First-principles data

compound	symmetry	system	theory	result
β-ZnP2O6	-	uniaxial [100] strain of -1%	PBEsol	longest distance from O to its first shell of neighbours 1.615 Å; mean transverse strain 0.199 %
Pb3ZrTi2O9	Pm	ε_biax = +3.6% in the (001) plane	PBEsol	longest distance from O to its first shell of neighbours 2.266 Å; strain normal to the (001) plane -2.209 %
MgZn3O4	Cm	ε_biax = -1.5% in the (100) plane	PBE	longest distance from O to its first shell of neighbours 2.006 Å; strain normal to the (100) plane 1.382 %
alpha-CdSO4	Pmn21	-1.5% biaxial strain in the (001) plane	PBE	longest distance from O to its first shell of neighbours 1.512 Å; strain normal to the (001) plane 1.548 %
SrCaRu2O6	Amm2	uniaxial [001] strain of +1.6%	PBEsol	longest distance from O to its first shell of neighbours 2.032 Å; mean transverse strain -0.404 %
Cd3Se3O10	P21	-3% biaxial strain in the (010) plane	PBEsol	longest distance from O to its first shell of neighbours 1.763 Å; strain normal to the (010) plane 2.356 %
CuMnO2	C2/m	+0.75% uniaxial strain along [010]	PBEsol	longest distance from O to its first shell of neighbours 1.934 Å
IrWO5	Amm2	ε_biax = -0.8% in the (001) plane	r2SCAN	longest distance from O to its first shell of neighbours 2.090 Å; strain normal to the (001) plane 0.328 %
W2MoO9	Cmmm	ε_biax = -3% in the (100) plane	PBEsol	longest distance from O to its first shell of neighbours 1.916 Å; strain normal to the (100) plane 1.001 %
IrMoO5	Amm2	-	PBEsol	longest distance from O to its first shell of neighbours 2.051 Å
HfTi3O8	C222	-	PBEsol	longest distance from O to its first shell of neighbours 2.098 Å
Li4TiO4	Cmcm	-	PBEsol	longest distance from O to its first shell of neighbours 2.141 Å